DFT results

Calculations on an O atom (in C7H5CoO2; bonded to C; accepting an H bond from O) of reacted CoCp(CO)2 (inserted into a surface Si-O bond) on dried amorphous SiO2, with strained, exposed Si and 1.4 free OH per nm² (coverage 0.69 per nm²) with r2SCAN on r2SCAN+rVV10 geometries (remark: one small patch, and a learned potential made the glass; the surface is metastable, as it has a lower form; other products may be lower) yield a ground-state partial charge on O from Bader analysis of -1.16 e, a final-state Bader charge of O, including the core-hole charge of -0.69 e and a core-hole-induced increase in the adsorbate's Bader electron count (overestimates CT) of 0.27.
Calculations on a surface O atom (bonded to 3 Al; accepting an H bond from O; 2.9 Å below the adsorbate-free surface's top heavy atom) beside intact adsorbed Si2Cl6 on OH-terminated amorphous Al$_{2}$O$_{3}$ (7.2 OH nm⁻²) (adsorption density 0.90 nm⁻²) with r2SCAN on r2SCAN+rVV10 geometries (remark: one small patch, and a learned potential made the glass; the surface is metastable, as it has a lower form; a bond of the surface opens) yield a ground-state partial charge on O from Bader analysis of -1.64 e and a final-state Bader charge of O, including the core-hole charge of -0.94 e.
Calculations on the O$_\text{i}$ defect in monoclinic HfO$_{2}$ (P2$_{1}$/c) (charge +2, atom: O with 2 O at 1.47 to 1.51 Å and 2 Hf at 2.27 to 2.60 Å, part of the defect) with r2SCAN meta-GGA yield a ground-state q$_{Bader}$(O) of -0.15 e.